First-principles data

monoclinic CsAgZnCl5 (space group C2/c) / r2SCAN+rVV10 shifted to the HSE06 gap / refractive index n for 589 nm light polarised at 6° to the c axis 0.58 / refractive index at 589 nm nearly normal to the bc plane 1.86 / b-axis refractive index at 589 nm 2.19